Relaxed structures from a DFT study of these cases:
- tetrakis(dimethylamido)hafnium adsorbed on a full inhibitor layer of (dimethylamino)trimethylsilane (bound by SiMe3(NMe2) + H* → SiC3H9* + C2H7N; 3.1 per nm²) on hydroxylated monoclinic HfO2(-111), with 2.3 terminal OH and 2.3 bridging OH per nm²
- the reaction O-[C3H9Si]* + Hf(NMe2)4 → O-Hf(NMe2)3* + [C3H9Si]NMe2 (Hf(NMe2)4 = tetrakis(dimethylamido)hafnium) at a full inhibitor layer of (dimethylamino)trimethylsilane (bound by SiMe3(NMe2) + H* → SiC3H9* + C2H7N; 3.1 per nm²) on hydroxylated monoclinic HfO2(-111), with 2.3 terminal OH and 2.3 bridging OH per nm²
- the reaction O-H* + Hf(NMe2)4 → O-Hf(NMe2)3* + HNMe2 (Hf(NMe2)4 = tetrakis(dimethylamido)hafnium) at a full inhibitor layer of (dimethylamino)trimethylsilane (bound by SiMe3(NMe2) + H* → SiC3H9* + C2H7N; 3.1 per nm²) on hydroxylated monoclinic HfO2(-111), with 2.3 terminal OH and 2.3 bridging OH per nm²
- the reaction Hf(NMe2)4 → Hf(NMe2)3* + NMe2* (Hf(NMe2)4 = tetrakis(dimethylamido)hafnium) at a full inhibitor layer of (dimethylamino)trimethylsilane (bound by SiMe3(NMe2) + H* → SiC3H9* + C2H7N; 3.1 per nm²) on hydroxylated monoclinic HfO2(-111), with 2.3 terminal OH and 2.3 bridging OH per nm²
- tetrakis(dimethylamido)hafnium adsorbed on a full inhibitor layer of (dimethylamino)trimethylsilane (bound by SiMe3(NMe2) + H* → SiC3H9* + C2H7N; 3.1 per nm²), less one molecule per cell, on hydroxylated monoclinic HfO2(-111), with 2.3 terminal OH and 2.3 bridging OH per nm²
- the reaction O-H* + Hf(NMe2)4 → O-Hf(NMe2)3* + HNMe2 (Hf(NMe2)4 = tetrakis(dimethylamido)hafnium) at a full inhibitor layer of (dimethylamino)trimethylsilane (bound by SiMe3(NMe2) + H* → SiC3H9* + C2H7N; 3.1 per nm²), less one molecule per cell, on hydroxylated monoclinic HfO2(-111), with 2.3 terminal OH and 2.3 bridging OH per nm²
- the reaction O-[C3H9Si]* + Hf(NMe2)4 → O-Hf(NMe2)3* + [C3H9Si]NMe2 (Hf(NMe2)4 = tetrakis(dimethylamido)hafnium) at a full inhibitor layer of (dimethylamino)trimethylsilane (bound by SiMe3(NMe2) + H* → SiC3H9* + C2H7N; 3.1 per nm²), less one molecule per cell, on hydroxylated monoclinic HfO2(-111), with 2.3 terminal OH and 2.3 bridging OH per nm²
- the reaction Hf(NMe2)4 → Hf(NMe2)3* + NMe2* (Hf(NMe2)4 = tetrakis(dimethylamido)hafnium) at a full inhibitor layer of (dimethylamino)trimethylsilane (bound by SiMe3(NMe2) + H* → SiC3H9* + C2H7N; 3.1 per nm²), less one molecule per cell, on hydroxylated monoclinic HfO2(-111), with 2.3 terminal OH and 2.3 bridging OH per nm²

They can include metastable forms and reference structures, such as a clean host or a free molecule. Learned potentials proposed many of the starting structures, and made any amorphous part.

A slab (C15H53Hf37N3O78Si3), relaxed in r2SCAN+rVV10 with the first 45 atoms held:
189
Lattice="11.8704 0 0 -4.9449 11.0328 0 0 0 32.5" pbc="T T F"
H 5.751 0.775 6.004
H 0.148 4.439 6
H 6.411 8.122 6.001
O 6.536 0.742 6.556
O 0.933 4.409 6.553
O 7.196 8.091 6.554
H 7.313 2.317 6.789
H 1.708 5.995 6.787
H -3.897 9.674 6.787
O 7.827 3.063 7.194
O 2.221 6.74 7.193
O -3.384 10.418 7.194
O 10.59 0.437 7.717
O 4.985 4.115 7.717
O -0.62 7.793 7.717
O 4.18 0.523 7.891
O -1.425 4.201 7.891
O 4.84 7.878 7.891
O 1.743 1.992 8.309
Hf 9.5 2.307 8.263
O 8.008 5.67 8.308
Hf 3.895 5.984 8.263
O 2.403 9.348 8.307
Hf -1.71 9.662 8.263
Hf 6.26 0.164 8.485
O 8.253 0.694 8.528
Hf 3.756 2.563 8.468
Hf 0.655 3.841 8.484
O 2.648 4.372 8.528
Hf -1.849 6.241 8.467
Hf 6.92 7.519 8.484
O -2.957 8.05 8.527
Hf 4.416 9.918 8.467
Hf 0.508 0.409 8.787
Hf 6.774 4.087 8.787
Hf 1.168 7.764 8.787
O 5.817 2.115 9.188
O 0.213 5.793 9.187
O 6.478 9.47 9.187
O -0.555 2.245 9.378
O 5.71 5.923 9.378
O 0.105 9.6 9.378
O 8.502 3.201 9.729
O 2.897 6.879 9.728
O -2.708 10.556 9.728
O 3.703 2.783 10.44
O -1.898 6.47 10.446
O 4.375 10.142 10.418
O 6.61 0.162 10.776
O 1.029 3.847 10.803
O 7.285 7.498 10.798
O 0.212 0.308 10.948
O 6.467 3.988 10.951
O 0.859 7.637 10.95
Hf 5.485 1.981 11.31
Hf -0.127 5.66 11.286
Hf 6.172 9.326 11.281
Hf -0.263 2.305 11.53
O -1.403 4.103 11.544
Hf 0.382 9.633 11.528
O 4.214 0.398 11.579
Hf 5.997 5.964 11.605
O 4.887 7.768 11.553
O 9.647 1.703 11.736
O 4.013 5.352 11.698
Hf 2.938 7.192 11.734
O -1.585 9.005 11.698
Hf 8.493 3.538 11.77
Hf -2.698 10.816 11.755
Hf 8.366 0.138 11.938
Hf 2.813 3.764 12.02
Hf -2.872 7.453 12.044
O 2.431 9.172 12.286
O 1.795 1.79 12.355
O 8.002 5.507 12.383
O 7.231 1.967 12.502
O 1.632 5.619 12.549
O -3.991 9.286 12.518
O 5.184 10.287 12.818
O 4.544 2.927 12.888
O -1.073 6.59 12.915
O -0.158 2.796 13.526
O 5.891 6.235 13.641
O 0.383 9.905 13.555
O 8.787 3.536 13.916
O 3.247 7.252 13.861
O -2.373 10.814 13.891
O 8.029 0.021 14.013
O 2.546 3.704 14.203
O -3.205 7.385 14.17
Hf 1.505 1.695 14.438
Hf 2.164 9.059 14.418
Hf 7.592 5.432 14.636
Hf 1.971 5.714 14.617
O 0.224 0.18 14.724
Hf 5.161 10.622 14.748
O 5.621 1.325 14.846
Hf 7.635 1.923 14.762
Hf -1.133 6.879 14.875
Hf -3.59 9.36 14.889
Hf 4.535 3.029 14.978
Hf -1.276 3.513 14.996
O 0.919 7.479 14.953
O 6.314 8.841 15.02
O 6.493 3.69 15.052
O 0.106 5.095 15.08
Hf -0.599 10.721 15.074
O 9.746 1.614 15.264
Hf 5.013 7.277 15.288
O -1.497 8.852 15.423
O 3.241 1.492 15.518
O -2.349 5.33 15.54
O 3.901 9.142 15.458
O 3.581 5.66 15.872
O 0.362 2.58 16.096
O 6.541 6.206 16.108
O 1.166 10.004 16.058
H 1.7 10.733 16.449
H 0.078 1.808 16.601
O 7.615 1.209 16.688
O -3.537 9.865 16.833
H 5.119 10.538 17.227
N 4.357 3.405 17.261
H -0.225 5.505 17.282
H 2.218 3.363 17.364
H 2.562 7.988 17.54
H 4.114 0.151 17.581
H 8.581 3.921 17.593
N 4.644 7.532 17.575
H 5.498 1.66 17.699
H 6.39 3.175 17.737
H 10.232 3.284 17.709
H -0.237 7.242 17.684
H 11.033 0.855 17.831
H 2.998 1.852 17.78
H 3.588 9.374 17.806
H -0.434 9.471 17.832
C 3.091 2.934 17.861
C 10.102 0.308 17.969
Si 8.583 1.415 17.985
C 5.432 2.716 17.974
Hf 4.03 5.489 17.95
C 3.48 8.315 18.034
H 6.169 8.969 17.955
C 9.211 3.19 18.104
C -0.398 6.231 18.079
H 6.656 7.296 18.085
C -1.03 10.302 18.205
C 5.842 7.981 18.287
Si -2.861 9.91 18.315
H -1.435 6.138 18.402
H -3.049 7.442 18.551
H 7.038 5.27 18.65
O 2.288 5.689 18.745
H 1.19 1.158 18.903
H 3.049 3.181 18.936
H 5.253 10.812 18.919
H 5.272 2.779 19.056
H 9.283 3.514 19.147
H 3.344 8.207 19.119
C -2.999 8.287 19.24
H -0.638 10.579 19.189
C 1.323 0.199 19.408
Si 0.815 5.854 19.442
H 5.661 8.015 19.371
H 2.27 10.986 19.433
C 7.669 0.942 19.55
H 0.299 3.433 19.526
N 5.181 5.255 19.636
C 6.623 5.154 19.655
H 6.881 1.639 19.834
H -4.59 10.924 19.804
H -2.126 8.146 19.882
H 7.983 8.252 19.871
H 6.956 4.18 20.047
H 1.027 8.202 20.201
H 1.985 0.375 20.262
C 0.361 4.24 20.262
H 7.075 5.931 20.291
H 8.375 0.882 20.383
C 0.869 7.238 20.692
H -0.607 4.307 20.764
H 1.104 3.948 21.009
C 4.651 5.11 20.978
H 3.563 5.192 20.98
H -0.069 7.299 21.25
H 4.918 4.133 21.414
H 1.676 7.095 21.416
H 5.051 5.88 21.655

A slab (C9H36Hf36O78Si3), relaxed in r2SCAN+rVV10 with the first 45 atoms held:
162
Lattice="11.8704 0 0 -4.9449 11.0328 0 0 0 27.5" pbc="T T F"
H 5.751 0.775 6.004
H 0.148 4.439 6
H 6.411 8.122 6.001
O 6.536 0.742 6.556
O 0.933 4.409 6.553
O 7.196 8.091 6.554
H 7.313 2.317 6.789
H 1.708 5.995 6.787
H -3.897 9.674 6.787
O 7.827 3.063 7.194
O 2.221 6.74 7.193
O -3.384 10.418 7.194
O 10.59 0.437 7.717
O 4.985 4.115 7.717
O -0.62 7.793 7.717
O 4.18 0.523 7.891
O -1.425 4.201 7.891
O 4.84 7.878 7.891
O 1.743 1.992 8.309
Hf 9.5 2.307 8.263
O 8.008 5.67 8.308
Hf 3.895 5.984 8.263
O 2.403 9.348 8.307
Hf -1.71 9.662 8.263
Hf 6.26 0.164 8.485
O 8.253 0.694 8.528
Hf 3.756 2.563 8.468
Hf 0.655 3.841 8.484
O 2.648 4.372 8.528
Hf -1.849 6.241 8.467
Hf 6.92 7.519 8.484
O -2.957 8.05 8.527
Hf 4.416 9.918 8.467
Hf 0.508 0.409 8.787
Hf 6.774 4.087 8.787
Hf 1.168 7.764 8.787
O 5.817 2.115 9.188
O 0.213 5.793 9.187
O 6.478 9.47 9.187
O -0.555 2.245 9.378
O 5.71 5.923 9.378
O 0.105 9.6 9.378
O 8.502 3.201 9.728
O 2.897 6.879 9.728
O -2.708 10.556 9.728
O 3.706 2.78 10.434
O -1.906 6.466 10.438
O 4.367 10.136 10.432
O 6.618 0.148 10.79
O 1.011 3.831 10.784
O 7.282 7.505 10.789
O 0.204 0.298 10.947
O 6.476 3.981 10.941
O 0.862 7.656 10.94
Hf 5.493 1.976 11.296
Hf -0.121 5.662 11.297
Hf 6.159 9.329 11.294
Hf -0.262 2.283 11.544
Hf 6.002 5.963 11.54
O 4.222 0.415 11.599
O -1.388 4.092 11.587
O 4.882 7.764 11.58
Hf 0.389 9.637 11.553
O 9.637 1.673 11.711
Hf 8.514 3.492 11.748
O 4.031 5.36 11.692
Hf 2.907 7.17 11.745
O -1.583 9.038 11.692
Hf -2.7 10.844 11.754
Hf 8.362 0.111 11.99
Hf 2.757 3.804 11.982
Hf -2.853 7.484 12.017
O 1.787 1.799 12.341
O 2.431 9.145 12.347
O 8.044 5.474 12.356
O 7.238 1.951 12.508
O 1.63 5.631 12.501
O -3.974 9.304 12.515
O 4.556 3 12.848
O -1.07 6.673 12.859
O 5.174 10.273 12.86
O -0.237 2.626 13.552
O 6.037 6.306 13.567
O 0.396 9.927 13.582
O 8.801 3.538 13.916
O 3.22 7.189 13.907
O -2.367 10.893 13.926
O 2.439 3.673 14.088
O -3.192 7.348 14.144
O 3.083 11.017 14.093
Hf 1.491 1.698 14.474
Hf 7.765 5.369 14.488
Hf 2.143 9.031 14.483
O 0.205 0.152 14.752
O 5.609 1.388 14.773
Hf 7.607 1.929 14.808
Hf 4.505 3.209 14.807
O 0.005 5.07 14.757
Hf 2.007 5.609 14.811
Hf -1.103 6.885 14.828
Hf 5.162 10.569 14.81
Hf -3.583 9.355 14.867
Hf -1.252 3.48 15.029
O 6.526 3.778 15.025
Hf 5.01 7.159 15.034
O 0.928 7.447 14.985
O 6.321 8.755 14.956
Hf -0.591 10.821 15.076
O 9.703 1.564 15.327
O -1.484 8.883 15.343
O 4.104 5.245 15.377
O 3.917 8.994 15.54
O 3.27 1.682 15.569
O -2.342 5.321 15.571
O 0.439 2.698 16.098
O 6.632 6.288 16.144
O 1.135 10.045 16.099
H 0.964 3.419 16.506
H 1.636 10.787 16.499
H 6.364 5.554 16.709
O 7.417 1.443 16.757
O 1.767 5.165 16.757
O -3.577 9.804 16.782
H -0.302 7.497 17.366
H 5.344 11.023 17.601
H 3.9 0.413 17.735
H 10.368 2.774 17.735
H 2.567 8.019 17.746
H 8.931 3.841 17.8
H -1.069 5.929 17.777
H -0.632 9.706 17.86
H 3.878 10.044 17.858
Si 8.314 1.433 18.129
C -0.305 6.655 18.072
H 1.026 1.419 18.197
C 9.41 2.958 18.237
Si 1.403 5.884 18.177
C 4.43 10.922 18.201
Si -3.076 10.136 18.296
C -1.236 10.509 18.282
H 3.668 6.854 18.503
C 2.644 7.241 18.511
C 1.038 0.638 18.962
H -0.619 7.076 19.031
H -2.988 7.757 18.967
H 4.762 10.716 19.222
H 0.008 0.461 19.272
H 9.653 3.21 19.273
H 0.692 3.807 19.325
H -0.869 10.694 19.296
H 7.344 8.492 19.416
C -3.447 8.66 19.377
H 6.517 0.496 19.533
H 6.439 2.256 19.527
C 1.427 4.592 19.522
H 2.484 7.723 19.479
C 7.123 1.405 19.566
H 2.407 4.113 19.582
H 1.584 1.024 19.827
H -3.091 8.792 20.401
H 7.638 1.43 20.53
H 1.202 5.021 20.501

A slab (C17H60Hf37N4O78Si3), relaxed in r2SCAN+rVV10 with the first 45 atoms held:
199
Lattice="11.8704 0 0 -4.9449 11.0328 0 0 0 32.5" pbc="T T F"
H 5.751 0.775 6.004
H 0.148 4.439 6
H 6.411 8.122 6.001
O 6.536 0.742 6.556
O 0.933 4.409 6.553
O 7.196 8.091 6.554
H 7.313 2.317 6.789
H 1.708 5.995 6.787
H -3.897 9.674 6.787
O 7.827 3.063 7.194
O 2.221 6.74 7.193
O -3.384 10.418 7.194
O 10.59 0.437 7.717
O 4.985 4.115 7.717
O -0.62 7.793 7.717
O 4.18 0.523 7.891
O -1.425 4.201 7.891
O 4.84 7.878 7.891
O 1.743 1.992 8.309
Hf 9.5 2.307 8.263
O 8.008 5.67 8.308
Hf 3.895 5.984 8.263
O 2.403 9.348 8.307
Hf -1.71 9.662 8.263
Hf 6.26 0.164 8.485
O 8.253 0.694 8.528
Hf 3.756 2.563 8.468
Hf 0.655 3.841 8.484
O 2.648 4.372 8.528
Hf -1.849 6.241 8.467
Hf 6.92 7.519 8.484
O -2.957 8.05 8.527
Hf 4.416 9.918 8.467
Hf 0.508 0.409 8.787
Hf 6.774 4.087 8.787
Hf 1.168 7.764 8.787
O 5.817 2.115 9.188
O 0.213 5.793 9.187
O 6.478 9.47 9.187
O -0.555 2.245 9.378
O 5.71 5.923 9.378
O 0.105 9.6 9.378
O 8.502 3.201 9.729
O 2.897 6.879 9.728
O -2.708 10.556 9.728
O 3.704 2.795 10.432
O -1.9 6.476 10.437
O 4.366 10.111 10.433
O 6.618 0.158 10.779
O 1.023 3.836 10.792
O 7.273 7.501 10.811
O 0.202 0.292 10.944
O 0.859 7.652 10.942
O 6.473 3.994 10.954
Hf 5.477 1.991 11.308
Hf -0.119 5.66 11.293
Hf 6.164 9.328 11.302
Hf -0.254 2.286 11.529
Hf 0.392 9.649 11.532
O 4.212 0.413 11.571
O -1.385 4.087 11.559
Hf 5.987 5.979 11.627
O 4.887 7.761 11.632
O 9.641 1.662 11.672
Hf 8.52 3.463 11.712
O 4.035 5.37 11.73
O -1.579 9.033 11.686
Hf 2.906 7.178 11.751
Hf -2.701 10.837 11.753
Hf 8.363 0.109 11.973
Hf 2.779 3.788 12.009
Hf -2.844 7.502 12.013
O 1.786 1.788 12.324
O 8.068 5.467 12.307
O 2.419 9.163 12.311
O 7.238 1.95 12.5
O 1.634 5.636 12.515
O -3.978 9.3 12.527
O 4.538 2.963 12.862
O -1.086 6.644 12.867
O 5.191 10.279 12.868
O -0.239 2.623 13.536
O 0.385 9.974 13.555
O 6.106 6.304 13.731
O 8.85 3.513 13.843
O 3.181 7.267 13.923
O -2.388 10.867 13.913
O 8.022 0.007 14.055
O 2.393 3.644 14.105
O -3.192 7.342 14.158
Hf 7.828 5.308 14.332
Hf 1.496 1.681 14.443
Hf 2.105 9.064 14.443
O 0.214 0.135 14.821
O 5.622 1.408 14.849
Hf 7.604 1.93 14.775
O 0.004 5.076 14.829
Hf 2.01 5.635 14.751
Hf -1.11 6.889 14.836
Hf 5.16 10.584 14.82
Hf 4.485 3.23 14.898
O 0.893 7.468 14.928
Hf -3.594 9.348 14.919
Hf -1.244 3.472 15.015
O 6.573 3.812 14.954
O 4.07 5.262 15.122
O 6.32 8.734 15.062
Hf -0.602 10.836 15.069
Hf 4.878 7.248 15.225
O 9.713 1.58 15.283
O -1.496 8.895 15.338
O 3.238 1.632 15.53
O 9.489 5.289 15.532
O 3.859 9.085 15.509
O 0.457 2.692 16.083
O 1.131 10.037 16.072
H 0.986 3.412 16.47
H 1.644 10.766 16.481
O 7.524 1.359 16.733
O 1.911 5.319 16.767
O -3.546 9.718 16.885
H 6.284 4.852 17.085
H -0.479 7.569 17.147
H 10.641 0.173 17.223
N 4.548 3.692 17.237
H 4.004 4.555 17.161
O 4.991 6.983 17.198
H 7.418 6.967 17.202
H -1.18 5.904 17.333
H 4.122 0.383 17.388
H 4.37 10.014 17.494
H 6.539 3.183 17.608
H 9.116 3.743 17.57
H 10.597 2.738 17.661
C 5.891 4.051 17.696
H 8.425 5.586 17.708
C -0.497 6.649 17.747
H 2.597 8.078 17.784
H -0.597 9.674 17.759
H 2.962 2.459 17.851
C 4.841 10.931 17.859
Si 8.579 1.332 17.988
H 0.882 1.519 17.975
C 8.039 6.566 18.008
C 9.603 2.909 18.087
Si 1.225 6.008 18.073
H -2.977 7.241 18.101
C -1.089 10.596 18.066
C 3.897 2.847 18.242
Si -2.935 10.324 18.271
H 4.557 2.017 18.481
C 2.155 7.537 18.623
H 5.874 4.376 18.736
H -0.935 6.952 18.702
C 1.138 0.858 18.803
H 5.295 10.674 18.816
H -0.644 10.892 19.021
H 9.765 3.238 19.117
H 0.546 3.867 19.116
H 1.478 8.221 19.144
H 3.716 3.416 19.155
N 7.281 6.481 19.24
Hf 5.326 6.949 19.176
H 0.214 0.6 19.327
H 2.93 7.294 19.355
H 6.879 0.347 19.522
C 7.516 1.236 19.527
H 1.761 1.408 19.513
C 1.079 4.761 19.452
H 6.854 2.104 19.559
H 3.395 9.618 19.707
H 2.057 4.451 19.819
H -2.22 8.466 19.776
C -3.009 9.219 19.771
H 7.904 8.713 19.881
H 8.38 4.871 20.039
H 0.524 5.18 20.296
C 8.068 5.894 20.3
N 5.062 8.559 20.421
H 8.096 1.231 20.451
H 6.03 3.995 20.508
H -2.89 6.473 20.497
N 4.606 5.571 20.592
C 4.003 9.519 20.601
H -2.857 9.854 20.65
H 4.405 10.512 20.847
C 5.203 4.357 21.116
H 4.471 3.537 21.205
H 7.498 5.838 21.228
H 3.088 6.903 21.269
H 3.338 9.236 21.436
C 3.615 6 21.573
H 6.667 7.783 21.566
C 5.894 8.551 21.615
H 2.86 5.219 21.747
H 6.405 9.515 21.755
H 5.602 4.525 22.13
H 4.085 6.206 22.547
H 5.29 8.365 22.516

A slab (C17H60Hf37N4O78Si3), relaxed in r2SCAN+rVV10 with the first 45 atoms held:
199
Lattice="11.8704 0 0 -4.9449 11.0328 0 0 0 32.5" pbc="T T F"
H 5.751 0.775 6.004
H 0.148 4.439 6
H 6.411 8.122 6.001
O 6.536 0.742 6.556
O 0.933 4.409 6.553
O 7.196 8.091 6.554
H 7.313 2.317 6.789
H 1.708 5.995 6.787
H -3.897 9.674 6.787
O 7.827 3.063 7.194
O 2.221 6.74 7.193
O -3.384 10.418 7.194
O 10.59 0.437 7.717
O 4.985 4.115 7.717
O -0.62 7.793 7.717
O 4.18 0.523 7.891
O -1.425 4.201 7.891
O 4.84 7.878 7.891
O 1.743 1.992 8.309
Hf 9.5 2.307 8.263
O 8.008 5.67 8.308
Hf 3.895 5.984 8.263
O 2.403 9.348 8.307
Hf -1.71 9.662 8.263
Hf 6.26 0.164 8.485
O 8.253 0.694 8.528
Hf 3.756 2.563 8.468
Hf 0.655 3.841 8.484
O 2.648 4.372 8.528
Hf -1.849 6.241 8.467
Hf 6.92 7.519 8.484
O -2.957 8.05 8.527
Hf 4.416 9.918 8.467
Hf 0.508 0.409 8.787
Hf 6.774 4.087 8.787
Hf 1.168 7.764 8.787
O 5.817 2.115 9.188
O 0.213 5.793 9.187
O 6.478 9.47 9.187
O -0.555 2.245 9.378
O 5.71 5.923 9.378
O 0.105 9.6 9.378
O 8.502 3.201 9.729
O 2.897 6.879 9.728
O -2.708 10.556 9.728
O 3.706 2.816 10.447
O -1.889 6.479 10.441
O 4.373 10.15 10.427
O 6.612 0.165 10.789
O 1.029 3.834 10.793
O 7.293 7.506 10.78
O 0.209 0.303 10.948
O 6.474 3.983 10.946
O 0.86 7.648 10.946
Hf 5.459 2.001 11.328
Hf -0.101 5.652 11.301
Hf 6.159 9.323 11.288
Hf -0.256 2.299 11.524
O -1.393 4.092 11.54
Hf 6.006 5.969 11.528
Hf 0.395 9.641 11.529
O 4.21 0.411 11.577
O 4.874 7.769 11.555
O 9.644 1.68 11.722
Hf 8.514 3.495 11.741
O 4.041 5.365 11.715
O -1.575 9.022 11.704
Hf -2.702 10.831 11.748
Hf 2.9 7.16 11.752
Hf 8.357 0.122 11.97
Hf -2.845 7.468 12.02
Hf 2.777 3.814 12.057
O 1.794 1.802 12.341
O 8.056 5.475 12.34
O 2.435 9.156 12.318
O 7.23 1.96 12.52
O 1.636 5.619 12.527
O -3.983 9.29 12.516
O 5.177 10.276 12.848
O 4.517 2.967 12.916
O -1.07 6.592 12.903
O -0.19 2.745 13.522
O 6.094 6.392 13.526
O 0.412 9.963 13.547
O 8.818 3.541 13.896
O 3.213 7.238 13.906
O -2.388 10.852 13.884
O 8.033 0.002 14.071
O 2.424 3.688 14.228
O -3.17 7.371 14.152
Hf 1.513 1.697 14.426
Hf 7.769 5.375 14.47
Hf 2.147 9.057 14.451
O 0.21 0.169 14.769
Hf 7.607 1.941 14.789
Hf 5.158 10.587 14.787
O 5.627 1.405 14.864
Hf -1.085 6.898 14.863
O 0.916 7.489 14.923
Hf -3.58 9.357 14.86
Hf 4.489 3.229 14.979
Hf -1.248 3.505 14.999
O 6.554 3.782 15.037
Hf 2.066 5.683 14.958
Hf 5.032 7.197 14.987
O 6.326 8.801 14.954
Hf -0.585 10.818 15.033
O 0.094 5.08 15.065
O 4.195 5.3 15.208
O 9.721 1.596 15.306
O -1.496 8.908 15.375
O 3.243 1.555 15.507
O -2.342 5.323 15.54
O 3.915 9.035 15.515
O 0.309 2.528 16.113
O 6.68 6.314 16.066
O 1.119 10.042 16.089
H -0.049 1.711 16.483
H 1.643 10.784 16.464
O 7.518 1.327 16.744
H 6.322 5.683 16.705
O -3.636 9.769 16.836
O 2.262 5.785 16.957
H -0.037 6.252 17.116
H 2.014 3.034 17.179
N 4.082 3.473 17.364
H -0.932 7.801 17.353
H 10.598 0.139 17.459
H 5.381 1.801 17.544
H 4.21 10.137 17.546
H 3.907 0.213 17.573
H 6.161 3.365 17.631
H 4.261 8.045 17.619
H 8.778 3.844 17.721
H 6.039 8.025 17.66
C 2.856 2.821 17.83
H 10.353 3.028 17.782
C -0.624 6.857 17.814
H 2.223 8.303 17.85
H 2.956 1.747 17.92
C 5.266 2.817 17.932
C 4.726 10.981 18.012
Si 8.471 1.384 18.06
H -1.518 6.3 18.1
H -0.673 9.603 18.057
C 9.345 3.042 18.207
C 5.129 7.753 18.213
H 0.308 4.361 18.298
Si -3.126 10.111 18.331
C -1.277 10.471 18.309
H 0.729 1.38 18.434
Hf 3.405 5.178 18.48
H 7.186 6.133 18.505
N 5.085 6.344 18.543
H 2.565 3.132 18.86
C 1.873 8.401 18.876
H 5.243 2.773 19.02
H 1.5 9.42 18.995
H 5.027 10.656 19.008
C 0.961 0.562 19.117
H 5.112 8.379 19.119
C 6.335 5.94 19.172
Si 0.515 7.193 19.249
H 9.457 3.326 19.257
H -3.026 7.775 19.251
H -0.921 10.87 19.265
C 0.364 4.486 19.379
H 6.314 4.883 19.432
H 6.616 0.501 19.503
C -3.482 8.726 19.529
H 0.031 0.253 19.594
C 7.462 1.179 19.634
H 2.719 8.286 19.562
H 7.31 8.579 19.578
N 1.264 5.61 19.727
H 0.742 3.562 19.824
H -0.646 4.65 19.771
H 1.603 0.969 19.905
H 7.063 2.133 19.986
H 6.526 6.511 20.09
H 3.5 2.224 20.308
H 8.091 0.777 20.434
N 3.951 4.296 20.395
H -0.904 8.795 20.419
H -3.145 8.988 20.535
C -0.438 7.856 20.715
C 3.847 2.988 21.004
H 4.511 6.22 21.081
H -1.235 7.194 21.061
C 1.43 5.581 21.197
H 4.822 2.643 21.392
C 4.48 5.18 21.418
H 1.916 4.653 21.483
H 2.054 6.411 21.529
H 0.219 8.071 21.56
H 5.503 4.897 21.717
H 0.462 5.649 21.702
H 3.162 2.976 21.873
H 3.877 5.152 22.342
